DFT results

crystal & space group & system & theory & remark & result \\
\hline
L12 Co3Ti & - & -3.6% (111) biaxial strain & MN15-L & doubtful & computed band gap 0.00 eV \\
tetragonal TeZr3 & P4/mmm, tetragonal & - & DFT (r2SCAN) & doubtful & mean Fermi speed 3.244 10⁵ m/s \\
Sc3PdC & I4/mcm & - & DFT (r2SCAN) & - & atomic volume 17.6 Å³ per atom \\
cubic PbPt2Sc & Fm-3m, cubic & with the lattice vectors of ScCo2Pb & DFT (PBEsol) & - & electronic density of states near the Fermi level (within about 0.2 eV) 0.450 states/eV per atom; mean Fermi speed 6.574 10⁵ m/s \\
trigonal CdS2Sn & P-3m1, trigonal & - & PBEsol0 & - & computed band gap 1.15 eV \\
monoclinic AgCu2RbSeTe & Cm, monoclinic & - & DFT (LDA) & - & ΔEf -0.27 eV per atom \\
TiMo2 & Fd-3m & - & EAM (force field) & without LO-TO splitting & highest optical phonon frequency at Γ 322 cm⁻¹ \\
Al3BP3Sb & P3m1 & - & DFT (PBEsol) & without LO-TO splitting & highest optical phonon frequency at Γ 544 cm⁻¹ \\
rhombohedral LaS2Sc & R-3m, rhombohedral & - & hybrid DFT (HSE06) & - & electronic density of states near the Fermi level (within about 0.2 eV) 0.339 states/eV per atom; mean Fermi speed 6.814 10⁵ m/s \\
hexagonal AgGaPd & P-6m2, hexagonal & with the lattice vectors of MgPdGa & WC & - & electronic density of states near the Fermi level (within about 0.2 eV) 0.352 states/eV per atom; mean Fermi speed 8.856 10⁵ m/s \\
cubic AlPd & P2_13, cubic & - & DFT (PBEsol) & - & wavenumber of the lowest-lying optical phonon at the Brillouin zone centre (negative if imaginary) 131.1 cm⁻¹ \\
tetragonal GeTi2Zn & P4/mmm, tetragonal & - & r²SCAN+rVV10 & - & electronic density of states near the Fermi level (within about 0.2 eV) 0.608 states/eV per atom; mean Fermi speed 4.248 10⁵ m/s \\